Simulation summary

N substituting for O (next to 1 Ga and 3 Mg) in AlGaMgO4 in R3m (25% N) was studied in DFT (PBE), where its net spin moment of the cell equals 1 μB and its largest spin moment on one atom equals 0.651 μB.

In2 S1 Se1 in Pmn2_1, no. 31 was studied in WC (remark: doubtful), where its calculated widest gap near the Fermi level equals 0.776 eV and its calculated gap between filled and empty levels equals 0.776 eV.

Within r2SCAN meta-GGA, a 2D sheet of Ge1 Se1 Sn2 Te5 (remark: doubtful: it includes the strain energy of another functional's geometry) is found to have an energy of mixing from Sn2GeSe6 and Sn2GeTe6 as such sheets of 22.00 meV/atom.

A (100) slab of Ag1 Ba1 Ni1 P2 in I-4m2, no. 119 (6.2 Å slab) was studied in DFT (PBEsol), where its surface energy equals 0.6 J/m².

Within MACE-MPA-0 (machine-learned potential), Ag2 O2 Sr1 in I4_1/amd, no. 141 is found to have a formation energy of -1.3 eV per atom.

A neutral Ga vacancy (3-fold site) in Ga2CS in R3m (28-atom cell) was studied in PBE+D3(BJ), where its largest spin moment on one atom equals 0.837 μB.

The (110) surface of SnSiO4 in C2221 (15.8 Å film) was studied in HSE06@PBE, where its calculated smallest direct gap equals 4.420 eV.

Within DFT (PBEsol), neutral Va_B (next to 3 N and 1 P) in B2 N1 P1 in R3m, no. 160 (28-atom supercell, referenced to the pure elements) (remark: doubtful: it includes the strain energy of another functional's geometry) is found to have a formation energy of 0.7 eV.

A neutral Ru-on-Te antisite in RuTe2 in Pa-3 (24-atom cell) was studied in optB86b-vdW, where its net spin moment of the cell equals 1.96 μB and its largest spin moment on one atom equals 1.020 μB.

Bi_Si in Ge1 Ni4 Si1 in Pmn2_1, no. 31 (sublattice concentration 1/4) was studied in DFT (PBEsol), where its lattice constant a equals 3.827 Å, its lattice constant b equals 5.031 Å, its lattice constant c equals 7.224 Å, its mean distance from the doped site to its 10 nearest neighbours equals 2.617 Å and its change in volume per atom equals 4.995 %.

Within r2SCAN meta-GGA, a (100) slab of Al1 In1 Se4 Tl2 in I-42m, no. 121 (8.0 Å slab) is found to have an ionization potential of 6.1 eV.

Within RPBE, Al2H3P3O9 in P63/m is found to have a calculated widest gap near the Fermi level of 6.356 eV and a calculated gap between filled and empty levels of 6.356 eV.

The (001) surface of YB12 in Fm-3m (11.2 Å film) was studied in DFT-LDA, where its work function equals 5.5 eV. Measurements on YB12 (Fm-3m) find a work function of 4.6 eV.

Co1 Fe2 Pd1 in P4/mmm, no. 123 was studied in SevenNet-0 (machine-learned potential), where its elastic constant C44 equals 78.24 GPa.

A (110) slab of H2 K1 Na1 in P4/mmm, no. 123 (7.7 Å slab) was studied in optB88-vdW, where its calculated smallest direct gap equals 3.079 eV.

A (11-20) slab of Mg1 O2 Zn1 in P3m1, no. 156 (9.9 Å slab) was studied in DFT-LDA, where its electron affinity equals 3.9 eV.